With r2SCAN + spin-orbit coupling, we obtain for monoclinic BaSnGeO5 (#15) a valence-band spin-splitting energy of 0.00 meV, a spin-splitting parameter α of the valence band of 0.00 eV Å, an energy separation of the spin-split conduction bands of 0.00 meV and a spin-splitting parameter α of the conduction band of 0.00 eV Å.

Calculations on trigonal Sc3OCl7 (#156) with r2SCAN + spin-orbit coupling yield a valence-band spin-splitting energy of 0.00 meV and an energy separation of the spin-split conduction bands of 0.00 meV.

With r2SCAN + spin-orbit coupling, we obtain for orthorhombic MgSeO4 (#64) a valence-band spin-splitting energy of 0.00 meV, a spin-splitting parameter α of the valence band of 0.00 eV Å, an energy separation of the spin-split conduction bands of 0.00 meV and a spin-splitting parameter α of the conduction band of 0.00 eV Å.

With r2SCAN + spin-orbit coupling, we obtain for AlO(OH) (Cmc21) a valence-band spin-splitting energy of 0.00 meV and an energy separation of the spin-split conduction bands of 0.00 meV.

With r2SCAN + spin-orbit coupling, we obtain for triclinic C10H10AgN3O5 (#2) a valence-band spin-splitting energy of 0.00 meV, a spin-splitting parameter α of the valence band of 0.00 eV Å, an energy separation of the spin-split conduction bands of 0.00 meV and a spin-splitting parameter α of the conduction band of 0.00 eV Å.

With r2SCAN + spin-orbit coupling, we obtain for IrPTe (Pmn21) a valence-band spin-splitting energy of 92 meV, an energy separation of the spin-split conduction bands of 0.00 meV and a spin-splitting parameter α of the conduction band of 0.20 eV Å.

With r2SCAN + spin-orbit coupling, we obtain for tetragonal MgZrNi2Sb2 (#122) a valence-band spin-splitting energy of 5 meV, a spin-splitting parameter α of the valence band of 0.24 eV Å, an energy separation of the spin-split conduction bands of 3 meV and a spin-splitting parameter α of the conduction band of 0.13 eV Å.

With r2SCAN + spin-orbit coupling, we obtain for C17H20N2 (P21) a valence-band spin-splitting energy of 0.00 meV and an energy separation of the spin-split conduction bands of 0.00 meV.

Calculations on trigonal BaGeV2O8 (#147) with r2SCAN + spin-orbit coupling yield a valence-band spin-splitting energy of 0.00 meV, a spin-splitting parameter α of the valence band of 0.00 eV Å, an energy separation of the spin-split conduction bands of 0.00 meV and a spin-splitting parameter α of the conduction band of 0.00 eV Å.

With r2SCAN + spin-orbit coupling, we obtain for triclinic C13H12N2O5 (#2) a valence-band spin-splitting energy of 0.00 meV, a spin-splitting parameter α of the valence band of 0.00 eV Å, an energy separation of the spin-split conduction bands of 0.00 meV and a spin-splitting parameter α of the conduction band of 0.00 eV Å.

Calculations on CdI2-type GeI2 (P-3m1) with r2SCAN + spin-orbit coupling yield a valence-band spin-splitting energy of 0.00 meV, a spin-splitting parameter α of the valence band of 0.00 eV Å, an energy separation of the spin-split conduction bands of 0.00 meV and a spin-splitting parameter α of the conduction band of 0.00 eV Å.

Calculations on monoclinic C4H8AgN3S (#11) with r2SCAN + spin-orbit coupling yield a valence-band spin-splitting energy of 0.00 meV, a spin-splitting parameter α of the valence band of 0.00 eV Å, an energy separation of the spin-split conduction bands of 0.00 meV and a spin-splitting parameter α of the conduction band of 0.00 eV Å.

With r2SCAN + spin-orbit coupling, we obtain for TlLa2AgS4 (Cmcm) a valence-band spin-splitting energy of 0.00 meV, a spin-splitting parameter α of the valence band of 0.00 eV Å, an energy separation of the spin-split conduction bands of 0.00 meV and a spin-splitting parameter α of the conduction band of 0.00 eV Å.

Calculations on monoclinic C4H8Cl3NO (#9) with r2SCAN + spin-orbit coupling yield a valence-band spin-splitting energy of 0.00 meV and an energy separation of the spin-split conduction bands of 0.00 meV.

Calculations on LiBa2As2 (C2/m) with r2SCAN + spin-orbit coupling yield a valence-band spin-splitting energy of 0.00 meV, a spin-splitting parameter α of the valence band of 0.00 eV Å, an energy separation of the spin-split conduction bands of 0.00 meV and a spin-splitting parameter α of the conduction band of 0.00 eV Å.

With r2SCAN + spin-orbit coupling, we obtain for monoclinic LaHfF7 (#4) a valence-band spin-splitting energy of 2 meV, an energy separation of the spin-split conduction bands of 28 meV and a spin-splitting parameter α of the conduction band of 0.08 eV Å.

With r2SCAN + spin-orbit coupling, we obtain for tetragonal Rb3Ta(O2)4 (#121) a valence-band spin-splitting energy of 0.00 meV and an energy separation of the spin-split conduction bands of 0.00 meV.

With r2SCAN + spin-orbit coupling, we obtain for CsRb2Ge2Cl7 (C2/m) a valence-band spin-splitting energy of 0.00 meV, a spin-splitting parameter α of the valence band of 0.00 eV Å, an energy separation of the spin-split conduction bands of 0.00 meV and a spin-splitting parameter α of the conduction band of 0.00 eV Å.

With r2SCAN + spin-orbit coupling, we obtain for CsRb2MgCl5 (Immm) a valence-band spin-splitting energy of 0.00 meV, a spin-splitting parameter α of the valence band of 0.00 eV Å, an energy separation of the spin-split conduction bands of 0.00 meV and a spin-splitting parameter α of the conduction band of 0.00 eV Å.

Calculations on orthorhombic Li4SnO4 (#63) with r2SCAN + spin-orbit coupling yield a valence-band spin-splitting energy of 0.00 meV, a spin-splitting parameter α of the valence band of 0.00 eV Å, an energy separation of the spin-split conduction bands of 0.00 meV and a spin-splitting parameter α of the conduction band of 0.00 eV Å.

Calculations on LuBiO4 (I41/a) with r2SCAN + spin-orbit coupling yield a valence-band spin-splitting energy of 0.00 meV, a spin-splitting parameter α of the valence band of 0.00 eV Å, an energy separation of the spin-split conduction bands of 0.00 meV and a spin-splitting parameter α of the conduction band of 0.00 eV Å.

Calculations on hexagonal RaH2 (#194) with r2SCAN + spin-orbit coupling yield a valence-band spin-splitting energy of 0.00 meV, a spin-splitting parameter α of the valence band of 0.00 eV Å, an energy separation of the spin-split conduction bands of 0.00 meV and a spin-splitting parameter α of the conduction band of 0.00 eV Å.

With r2SCAN + spin-orbit coupling, we obtain for monoclinic ScGa3N4 (#8) a valence-band spin-splitting energy of 0.00 meV and an energy separation of the spin-split conduction bands of 0.00 meV.

With r2SCAN + spin-orbit coupling, we obtain for Cu3VTe3Se (R3m) a valence-band spin-splitting energy of 9 meV, a spin-splitting parameter α of the valence band of 0.29 eV Å and an energy separation of the spin-split conduction bands of 0.00 meV.

Calculations on triclinic C18H22Br4Hg2S2 (#2) with r2SCAN + spin-orbit coupling yield a valence-band spin-splitting energy of 0.00 meV, a spin-splitting parameter α of the valence band of 0.00 eV Å, an energy separation of the spin-split conduction bands of 0.00 meV and a spin-splitting parameter α of the conduction band of 0.00 eV Å.

Calculations on cubic Rb6MgCl8 (#225) with r2SCAN + spin-orbit coupling yield a valence-band spin-splitting energy of 0.00 meV, a spin-splitting parameter α of the valence band of 0.00 eV Å, an energy separation of the spin-split conduction bands of 0.00 meV and a spin-splitting parameter α of the conduction band of 0.00 eV Å.

Calculations on Yb2Si5N8 (Cc) with r2SCAN + spin-orbit coupling yield a valence-band spin-splitting energy of 21 meV, an energy separation of the spin-split conduction bands of 6 meV and a spin-splitting parameter α of the conduction band of 0.12 eV Å.

Calculations on Na2LiBiCl6 (R3) with r2SCAN + spin-orbit coupling yield a valence-band spin-splitting energy of 5 meV, an energy separation of the spin-split conduction bands of 19 meV and a spin-splitting parameter α of the conduction band of 0.16 eV Å.

Calculations on monoclinic C10H13N3O7 (#4) with r2SCAN + spin-orbit coupling yield a valence-band spin-splitting energy of 0.00 meV and an energy separation of the spin-split conduction bands of 0.00 meV.

With r2SCAN + spin-orbit coupling, we obtain for rhombohedral TlNbF6 (#148) a valence-band spin-splitting energy of 0.00 meV, a spin-splitting parameter α of the valence band of 0.00 eV Å, an energy separation of the spin-split conduction bands of 0.00 meV and a spin-splitting parameter α of the conduction band of 0.00 eV Å.

With r2SCAN + spin-orbit coupling, we obtain for monoclinic CdP2O6 (#15) a valence-band spin-splitting energy of 0.00 meV, a spin-splitting parameter α of the valence band of 0.00 eV Å, an energy separation of the spin-split conduction bands of 0.00 meV and a spin-splitting parameter α of the conduction band of 0.00 eV Å.

With r2SCAN + spin-orbit coupling, we obtain for cubic Fr2LiSbBr6 (#225) a valence-band spin-splitting energy of 0.00 meV, a spin-splitting parameter α of the valence band of 0.00 eV Å, an energy separation of the spin-split conduction bands of 0.00 meV and a spin-splitting parameter α of the conduction band of 0.00 eV Å.